First-principles data

MgIn2 in C2/m, (010) surface, 8.7 Å film / r2SCAN+D3(BJ) (remark: doubtful: it includes the strain energy of another functional's geometry) / surface energy σ 0.8 J/m^2
LiBeAs(001) surface in P4/nmm, 6.1 Å slab / MACE-MPA-0+D3(BJ) (machine-learned potential) / surface energy σ 0.7 J/m^2
ZrMoIr₂Si₂(010) surface in Pmc2₁, 7.2 Å slab / MACE-MPA-0 (machine-learned potential) / surface energy σ 2.4 J/m^2
rock salt zirconium mononitride(110) surface in Fm3̄m, 8.0 Å slab / DFT-LDA / surface energy σ 3.1 J/m^2
WMo(010) surface in Cmmm, 4.5 Å slab / GGA-PBE / surface energy σ 2.9 J/m^2
KTlCl₂(101̄0) surface in P3̄m1, 7.5 Å slab / PET-OMAD-S (machine-learned potential) / surface energy σ 0.1 J/m^2
SnGeO₄(100) surface in P4̄2₁m, 4.6 Å slab / rigid-ion Morse (force field) / surface energy σ 1.9 J/m^2
CsCl-type ruthenium monosilicide(110) surface in Pm3̄m, 12.4 Å slab / GGA-PBE (remark: doubtful: it includes the strain energy of another functional's geometry) / surface energy σ 1.6 J/m^2
LiNbO3 in C2/c, (001) surface, 4.9 Å film / SevenNet-0 (machine-learned potential) / surface energy σ 1.3 J/m^2
melonite (nickel ditelluride), (112̄0) face, 9.6 Å slab / GGA-PBEsol / surface energy σ 0.7 J/m^2
Cd₂Hg₃Se₂Te₃(100) surface in Imm2, 6.8 Å slab / GGA-PBE (remark: doubtful: it includes the strain energy of another functional's geometry) / surface energy σ 0.2 J/m^2
Pb3C2Ge in P3m1, (11-20) surface, 4.0 Å film / DFT-LDA (remark: doubtful: it includes the strain energy of another functional's geometry) / surface energy σ 0.7 J/m^2
RbNaTiF6 in F-43m, (110) surface, 6.0 Å film / PET-OMAD-S (machine-learned potential) / surface energy σ 0.3 J/m^2
SrCd2As2 in P-3m1, (10-11) surface, 3.4 Å film / GGA-PBEsol / surface energy σ 0.5 J/m^2
fluorite-type Al2Cu in Fm-3m, (110) surface, 6.1 Å film / GGA-PBEsol / surface energy σ 1.4 J/m^2
ZrTiO₄ (zirconium titanate) in C2/m, (100) face, 12.1 Å slab / MACE-MPA-0+D3(BJ) (machine-learned potential) / surface energy σ 1.0 J/m^2
Fe2Ni in P-3m1, (10-10) surface, 14.0 Å film / PET-OMat-S (machine-learned potential) / surface energy σ 2.2 J/m^2
Ga₂Al₃As₅(112̄0) surface in R3m, 6.1 Å slab / GGA-PBEsol (remark: doubtful: it includes the strain energy of another functional's geometry) / surface energy σ 0.8 J/m^2
Co2GeSi in P21, (100) surface, 8.9 Å film / PET-OMat-S (machine-learned potential) / surface energy σ 1.4 J/m^2
CuSc(010) surface in Cmcm, 14.8 Å slab / GGA-PBE (remark: doubtful: it includes the strain energy of another functional's geometry) / surface energy σ 1.2 J/m^2
In₅Sn(010) surface in C2/m, 6.8 Å slab / GGA-PBEsol / surface energy σ 0.5 J/m^2
beta-cuprous chloride(112̄0) surface, 5.7 Å slab / DFT-LDA (remark: doubtful: it includes the strain energy of another functional's geometry) / surface energy σ 0.1 J/m^2
VTaC2 in P4/mmm, (110) surface, 6.5 Å film / GGA-PBEsol / surface energy σ 1.7 J/m^2
Pb3HgSeTe3 in Amm2, (010) surface, 18.2 Å film / MACE-MPA-0 (machine-learned potential) / surface energy σ 0.2 J/m^2
Re₃N(112̄0) surface in P6̄m2, 5.6 Å slab / rev-vdW-DF2 (remark: doubtful: it includes the strain energy of another functional's geometry) / surface energy σ 4.1 J/m^2
Ni₂AlBi(100) surface in Pmn2₁, 3.9 Å slab / GGA-PBE (remark: doubtful: it includes the strain energy of another functional's geometry) / surface energy σ 0.9 J/m^2
zinc blende indium(III) nitride(110) surface, 10.6 Å slab / PBE+D3(BJ) (remark: doubtful: it includes the strain energy of another functional's geometry) / surface energy σ 1.6 J/m^2
ScIn2Cu3O6 in C2/m, (010) surface, 14.8 Å film / r2SCAN+D3(BJ)-ATM (remark: doubtful: it includes the strain energy of another functional's geometry) / surface energy σ 1.2 J/m^2
Ta₂CSe(010) surface in Imm2, 6.4 Å slab / PET-OMat-S (machine-learned potential) / surface energy σ 1.2 J/m^2
GeSiO₄(110) surface in C222₁, 10.2 Å slab / MACE-MPA-0 (machine-learned potential) / surface energy σ 1.1 J/m^2
fluorite-type nickel disilicide(110) surface, 7.6 Å slab / MACE-MPA-0 (machine-learned potential) / surface energy σ 1.2 J/m^2
L12 ScIn₃(111) surface, 7.7 Å slab / MACE-MPA-0 (machine-learned potential) / surface energy σ 0.6 J/m^2